Simulation summary

crystal, symmetry, method, γ_surf [J/m2]
Y4C5 (110), Pbam, r2SCAN, 1.15